crystal & theory & log10 of the forward rate constant in s⁻¹ at 200 °C & log10 of the forward rate constant in s⁻¹ at 300 °C & log10 of the forward rate constant in s⁻¹ at 400 °C & log10 k$_{b}$ (s⁻¹ per site, unit coverages) at 300 °C \\
\hline
dissociation of adsorbed cyclo[CH(O)CH$_{2}$CH$_{2}$CHCHCH] into cyclo[CCH(O)CH$_{2}$CH$_{2}$CHCH]* and H* on Ru(10-11) & harmonic transition-state theory on RPBE//rev-vdW-DF2 & 9.2 & 9.9 & 10.4 & 7.9 \\